Task: estimate the optB86b-vdW on r2SCAN geometries result for La dissolved in pentatitanium trisilicide [P63/mcm] (chemical potentials bounded by the elemental phases or spontaneous vacancy formation, competing compounds not considered) (remark: the same calculation in r2SCAN missed its lab check; this route is in doubt).
Answer: equilibrium activation energy of diffusion by Ti vacancies, from its most stable site (Ti-rich) 5.22 eV and equilibrium activation energy of diffusion by Ti vacancies, from its most stable site (Si-rich) 3.98 eV

Task: estimate the r2SCAN+rVV10 result for the reaction Sn-O + H2 → Sn-H + H-O of one molecule with one Sn-O bond in amorphous ZnSnO3 (at one 2.11 Å bond picked for a low transition state, with the attacked Sn bonded to 6 O, and the leaving O to 1 Zn and 2 Sn at angles of 116° and 133° to the bond) (remark: this method missed its lab check on reaction energies; a learned potential made the glass; other bonds change too; the search is unsure in glasses with a metal; reducing the cations instead may be far more favourable; the molecule falls apart with no barrier; includes a lasting rearrangement of the glass).
Answer: free energy of reaction (each gas at 1 bar, 25 °C) 0.89 eV, free energy of reaction (each gas at 1 bar, 400 °C) 1.40 eV and free energy of reaction (each gas at 1 bar, 900 °C) 2.09 eV